Calculated properties

bare Ge(100), with buckled dimers (p(2×2)), recoil ejection of Ge from the surface, kick 50° from the outward normal at a random open azimuth to the Ge atom, which has 3 Ge-Ge bonds to the surface and is outermost, 1.28 nm² cell at 0 K, one trajectory after a recoil of 11.08 eV; r2SCAN molecular dynamics; kinetic energy of Ge along the surface normal at t = 14.84 fs 3.98 eV; kinetic energy of Ge along the surface normal at t = 31.52 fs 2.87 eV; kinetic energy of Ge along the surface normal at t = 52.01 fs 2.07 eV; kinetic energy of Ge along the surface normal at t = 73.75 fs 1.65 eV; kinetic energy of Ge along the surface normal at t = 100.67 fs 1.38 eV; kinetic energy of Ge along the surface normal at t = 127.54 fs 1.10 eV